Computed values

compound  case  theory  remark  result
gaseous W(NtBu)⁺  quartet, cation of: (tert-butylimido)tungsten  ωB97M-V//ωB97X-D3(BJ)  the doublet is spin-contaminated, so the true gap may differ much  E_elec(S = 1/2) − E_elec(S = 3/2) 0.44 eV
gaseous Ru(C2H4)⁺  quartet, cation of: (ethylene)ruthenium  ωB97M-V//ωB97X-D3(BJ)  the doublet is spin-contaminated, so the true gap may differ much  E_elec(S = 1/2) − E_elec(S = 3/2) 0.50 eV
gaseous RhCl(OH)  name: chloro(hydroxo)rhodium  r²SCAN-D4//ωB97X-D3(BJ)  the doublet is spin-contaminated, so the true gap may differ much  E_elec(S = 1/2) − E_elec(S = 3/2) 0.18 eV
gaseous CoOCl2  name: dichlorooxocobalt  ωB97M-V//ωB97X-D3(BJ)  the doublet is spin-contaminated, so the true gap may differ much  E_elec(S = 1/2) − E_elec(S = 3/2) 0.43 eV
gaseous RhCl2Br⁻  quartet, anion of: bromodichlororhodium  ωB97M-V//ωB97X-D3(BJ)  a ground state's spin is unsure  E_elec(S = 1/2) − E_elec(S = 3/2) 0.01 eV
gaseous RuF(OH)⁺  quartet, cation of: fluoro(hydroxo)ruthenium  ωB97M-V//ωB97X-D3(BJ)  a ground state's spin is unsure  E_elec(S = 1/2) − E_elec(S = 3/2) 0.08 eV; electronic energy of the S = 5/2 state relative to the S = 3/2 state 0.39 eV
gaseous NI⁻  quartet, in loosely held pieces, anion of: nitrogen monoiodide  B2GP-PLYP-D3(BJ)//ωB97X-D3(BJ)  -  E_elec(S = 1/2) − E_elec(S = 3/2) 0.37 eV
gaseous ReCl3⁺  quartet, cation of: rhenium trichloride  PBE0-D3(BJ)//ωB97X-D3(BJ)  the doublet is spin-contaminated, so the true gap may differ much  E_elec(S = 1/2) − E_elec(S = 3/2) 0.57 eV
gaseous ReS2  name: rhenium disulfide  PBE0-D3(BJ)//ωB97X-D3(BJ)  the doublet is spin-contaminated, so the true gap may differ much  E_elec(S = 1/2) − E_elec(S = 3/2) 0.42 eV
gaseous ReO(OH)⁺  quartet, cation of: hydroxooxorhenium  ωB97M-V//ωB97X-D3(BJ)  the doublet is spin-contaminated, so the true gap may differ much  E_elec(S = 1/2) − E_elec(S = 3/2) 0.46 eV
gaseous RhCl3⁺  quartet, cation of: rhodium trichloride  PBE0-D3(BJ)//ωB97X-D3(BJ)  a ground state's spin is unsure  E_elec(S = 1/2) − E_elec(S = 3/2) 0.16 eV
gaseous IrCl⁻  quartet, anion of: iridium monochloride  B2GP-PLYP-D3(BJ)//ωB97X-D3(BJ)  a ground state's spin is unsure  E_elec(S = 1/2) − E_elec(S = 3/2) 0.20 eV
gaseous Mo(OH)4⁻  quartet, anion of: tetrahydroxomolybdenum  ωB97M-V//ωB97X-D3(BJ)  a ground state's spin is unsure  E_elec(S = 1/2) − E_elec(S = 3/2) 0.09 eV
gaseous TiCpH⁻  quartet, anion of: (cyclopentadienyl)hydridotitanium  ωB97M-V//ωB97X-D3(BJ)  the doublet is spin-contaminated, so the true gap may differ much; a ground state's spin is unsure; more diffuse functions might bind the anion more  E_elec(S = 1/2) − E_elec(S = 3/2) 0.12 eV
gaseous Nb(OEt)2  name: diethoxoniobium  r²SCAN-D4//ωB97X-D3(BJ)  the doublet is spin-contaminated, so the true gap may differ much  E_elec(S = 1/2) − E_elec(S = 3/2) 0.43 eV
gaseous Mo(CO)2(N2)⁺  quartet, cation of: dicarbonyl(dinitrogen)molybdenum  ωB97M-V//ωB97X-D3(BJ)  a ground state's spin is unsure  E_elec(S = 1/2) − E_elec(S = 3/2) 0.14 eV
gaseous NbCl3⁻  quartet, anion of: niobium trichloride  B2GP-PLYP-D3(BJ)//ωB97X-D3(BJ)  the doublet is spin-contaminated, so the true gap may differ much  E_elec(S = 1/2) − E_elec(S = 3/2) 0.51 eV
gaseous ZrI  name: zirconium monoiodide  r²SCAN-D4//ωB97X-D3(BJ)  the doublet is spin-contaminated, so the true gap may differ much; a ground state's spin is unsure  E_elec(S = 1/2) − E_elec(S = 3/2) 0.29 eV
gaseous RhI⁺  quartet, cation of: rhodium monoiodide  ωB97M-V//ωB97X-D3(BJ)  the doublet is spin-contaminated, so the true gap may differ much; a ground state's spin is unsure  E_elec(S = 1/2) − E_elec(S = 3/2) 0.13 eV
gaseous MoF3Cl⁻  quartet, anion of: chlorotrifluoromolybdenum  B2GP-PLYP-D3(BJ)//ωB97X-D3(BJ)  the doublet is spin-contaminated, so the true gap may differ much  E_elec(S = 1/2) − E_elec(S = 3/2) 0.50 eV
gaseous RhOBr⁺  quartet, cation of: bromooxorhodium  PBE0-D3(BJ)//ωB97X-D3(BJ)  the doublet is spin-contaminated, so the true gap may differ much; a ground state's spin is unsure  E_elec(S = 1/2) − E_elec(S = 3/2) 0.11 eV
gaseous MoF2(OH)  name: difluoro(hydroxo)molybdenum  ωB97M-V//ωB97X-D3(BJ)  the doublet is spin-contaminated, so the true gap may differ much  E_elec(S = 1/2) − E_elec(S = 3/2) 0.56 eV
gaseous Re(OH)3⁺  quartet, cation of: trihydroxorhenium  r²SCAN-D4//ωB97X-D3(BJ)  a ground state's spin is unsure  E_elec(S = 1/2) − E_elec(S = 3/2) 0.20 eV
gaseous WCp(CO)2  name: dicarbonyl(cyclopentadienyl)tungsten  ωB97M-V//ωB97X-D3(BJ)  a ground state's spin is unsure  E_elec(S = 1/2) − E_elec(S = 3/2) 0.08 eV
gaseous IrF2Cl⁺  quartet, cation of: chlorodifluoroiridium  PBE0-D3(BJ)//ωB97X-D3(BJ)  a ground state's spin is unsure  E_elec(S = 1/2) − E_elec(S = 3/2) 0.12 eV
gaseous WCp  name: (cyclopentadienyl)tungsten  B2GP-PLYP-D3(BJ)//ωB97X-D3(BJ)  the doublet is spin-contaminated, so the true gap may differ much; a ground state's spin is unsure; a structure keeps a stray imaginary mode  E_elec(S = 1/2) − E_elec(S = 3/2) 0.26 eV
gaseous Co(acac)2  name: bis(acetylacetonato)cobalt  r²SCAN-D4//ωB97X-D3(BJ)  -  E_elec(S = 1/2) − E_elec(S = 3/2) 0.19 eV
gaseous Ru(Me-amd)  name: (N,N'-dimethylacetamidinato)ruthenium  B2GP-PLYP-D3(BJ)//ωB97X-D3(BJ)  a ground state's spin is unsure  E_elec(S = 1/2) − E_elec(S = 3/2) 0.12 eV
gaseous IrCp⁻  quartet, anion of: (cyclopentadienyl)iridium  ωB97M-V//ωB97X-D3(BJ)  -  E_elec(S = 1/2) − E_elec(S = 3/2) 0.59 eV
gaseous CoMe⁻  quartet, anion of: methylcobalt  B2GP-PLYP-D3(BJ)//ωB97X-D3(BJ)  the doublet is spin-contaminated, so the true gap may differ much; a ground state's spin is unsure  E_elec(S = 1/2) − E_elec(S = 3/2) -0.17 eV
gaseous VO(OH)⁻  quartet, anion of: hydroxooxovanadium  PBE0-D3(BJ)//ωB97X-D3(BJ)  the doublet is spin-contaminated, so the true gap may differ much  E_elec(S = 1/2) − E_elec(S = 3/2) 0.47 eV
gaseous TiCpBr⁻  quartet, anion of: bromo(cyclopentadienyl)titanium  ωB97M-V//ωB97X-D3(BJ)  the doublet is spin-contaminated, so the true gap may differ much; a ground state's spin is unsure  E_elec(S = 1/2) − E_elec(S = 3/2) 0.14 eV